Ir-for-Mo substitution in amorphous MoN, mean over sites by r2SCAN meta-GGA (remark: not checked against measurements; a learned potential made the glass; some hops end in hardly any well; only 2 sites gave a value; sites were chosen for an easy hop of the host's atom) -> excess activation energy of vacancy-mediated hopping over Mo's own (hop barrier difference less vacancy binding) -0.58 eV